{"compound": "aqueous [Pd(NH2OH)(H2O)3]²⁺", "system": "square planar, singlet, ligand bound by 1 amine N, protonated at O on N; ligand, in any protonation state: hydroxylamine", "method": "ωB97M-V/SMD//B3LYP-D4 with no outer waters", "HOMO energy [eV]": -10.706, "LUMO energy (may be a diffuse state) [eV]": -0.789, "continuum solvation energy [kJ/mol]": -950.4, "dipole moment (about the center of mass) [D]": 3.42}
{"compound": "aqueous [Ru(HO2)(H2O)5]³⁺ ion", "system": "octahedral, triplet, ligand bound by 1 O, protonated at O; ligand, in any protonation state: peroxide", "method": "ωB97M-V/SMD//B3LYP-D4 with no outer waters", "remark": "a structure keeps a stray imaginary mode; a ligand is largely a radical, so the oxidation state is only formal", "HOMO energy [eV]": -11.072, "LUMO energy (may be a diffuse state) [eV]": -2.468, "continuum solvation energy [kJ/mol]": -1967.3, "dipole moment (about the center of mass) [D]": 5.31}